Calculated properties

AlN in the flat-layer P6_3/mmc-type hexagonal structure (planarity imposed), 16.7% of cation sites occupied by In, film constrained in plane to the (0001) net of the wurtzite phase, equibiaxial strain -1%, alloy modeled by one Al40In8N48 SQS / r²SCAN (remark: not checked against measurements) / unit-cell edge length a 3.145 Å / lattice constant c 4.816 Å